First-principles data

formula & space group & theory & remark & result & experiment \\
\hline
WPtAu & P4/nmm & EAM (force field) & doubtful: it relaxed to a cell whose proportions differ from the given one's by over 8% & elastic constant C44 52.25 GPa; Poisson's ratio (Hill average) 0.431; longitudinal speed of sound in a polycrystal 3.162 km/s; transverse speed of sound in a polycrystal 1.103 km/s; elastic Debye temperature 146.7 K & - \\
In4NAs2Bi & I-4 & SevenNet-l3i5 (machine-learned potential) & - & elastic constant C44 21.34 GPa; Poisson's ratio (Hill average) 0.328; longitudinal speed of sound in a polycrystal 3.160 km/s; transverse speed of sound in a polycrystal 1.599 km/s; elastic Debye temperature 176.5 K & - \\
Sc5FeSe6 & P-31m & PET-OMat-S (machine-learned potential) & not the ground state & elastic constant C44 54.76 GPa; Poisson's ratio (Hill average) 0.288; longitudinal speed of sound in a polycrystal 4.892 km/s; transverse speed of sound in a polycrystal 2.667 km/s; elastic Debye temperature 323.7 K & - \\
SnGe9 & R3m & MACE-MPA-0 (machine-learned potential) & - & elastic constant C44 31.00 GPa; Poisson's ratio (Hill average) 0.281; Vickers hardness (empirical estimate) 5.315 GPa; longitudinal speed of sound in a polycrystal 4.695 km/s; transverse speed of sound in a polycrystal 2.592 km/s; elastic Debye temperature 296.1 K & - \\
BaSrPBr & R3m & PET-OMAD-S (machine-learned potential) & - & elastic constant C44 10.41 GPa; Poisson's ratio (Hill average) 0.294; longitudinal speed of sound in a polycrystal 3.353 km/s; transverse speed of sound in a polycrystal 1.812 km/s; elastic Debye temperature 186.9 K & - \\
Na$_{2}$LiInCl$_{6}$ & R3 & PBEsol & - & elastic constant C44 5.37 GPa; highest zone-centre vibration of the computed cell 283.8 cm⁻¹; Poisson's ratio (Hill average) 0.270; longitudinal speed of sound in a polycrystal 3.212 km/s; transverse speed of sound in a polycrystal 1.803 km/s; elastic Debye temperature 203.8 K & - \\
MgCdZnS3 & R3m & PET-OMAD-S (machine-learned potential) & - & elastic constant C44 17.11 GPa; Poisson's ratio (Hill average) 0.353; longitudinal speed of sound in a polycrystal 4.883 km/s; transverse speed of sound in a polycrystal 2.325 km/s; elastic Debye temperature 277.3 K & - \\
InBiTe2 & R-3m & PET-MAD-S 1.6 (machine-learned potential) & - & elastic constant C44 27.88 GPa; Poisson's ratio (Hill average) 0.280; longitudinal speed of sound in a polycrystal 2.750 km/s; transverse speed of sound in a polycrystal 1.520 km/s; elastic Debye temperature 155.5 K & - \\
Na2MnSnI6 & R3 & PET-OMat-S (machine-learned potential) & - & elastic constant C44 8.01 GPa; Poisson's ratio (Hill average) 0.329; longitudinal speed of sound in a polycrystal 2.526 km/s; transverse speed of sound in a polycrystal 1.276 km/s; elastic Debye temperature 126.4 K & - \\
Ga$_{5}$AlN$_{2}$P$_{4}$ & P3m1 & PBEsol & - & elastic constant C44 47.84 GPa; Poisson's ratio (Hill average) 0.279; Vickers hardness (empirical estimate) 7.753 GPa; longitudinal speed of sound in a polycrystal 6.266 km/s; transverse speed of sound in a polycrystal 3.471 km/s; elastic Debye temperature 446.6 K & - \\
Ti2Pt2GePb & R3m & PET-OMAD-S (machine-learned potential) & - & elastic constant C44 53.03 GPa; Poisson's ratio (Hill average) 0.332; longitudinal speed of sound in a polycrystal 4.394 km/s; transverse speed of sound in a polycrystal 2.206 km/s; elastic Debye temperature 276.8 K & - \\
Nb$_{2}$Mo$_{3}$ & I4/mmm & SevenNet-0 (machine-learned potential) & - & elastic constant C44 36.63 GPa; Poisson's ratio (Hill average) 0.424; longitudinal speed of sound in a polycrystal 5.425 km/s; transverse speed of sound in a polycrystal 1.969 km/s; elastic Debye temperature 259.7 K & Nb0.4Mo0.6 (alloy, bcc, Im-3m): Debye temperature 429 K (calorimetric) \\